Computed values

Formula & Symmetry & Functional & Mean distance from the Cd site to its 3 nearest neighbours [Å] \\
\hline
BaCdH$_{2}$O$_{2}$At$_{2}$ & Cm, No. 8 & HSE06 hybrid DFT & 2.342 \\